Computed values

## CaLa2Se4 (space group I-42d)
HSE06 results
theoretical Eg: 2.57 eV